* Al2Ga2TeSSe4 (space group #6): LDA energy relative to the composition-weighted average of AlGaSSe2 and AlGaTeSe2 in their R3m forms 12.59 meV per atom